Simulation summary

[r2SCAN meta-GGA] tetragonal BeIr4Zr [I4/mmm]: ρ = 17.28 g/cm^3, E_hull (compound itself excluded from the hull) = 12 meV per atom, atomisation energy per atom = 7.05 eV/atom, N(EF) = 0.48 per eV per atom
[DFT (PBEsol)] orthorhombic B3BeCo3Ni [Pmn21]: ρ = 7.40 g/cm^3, N(EF) = 0.08 per eV per atom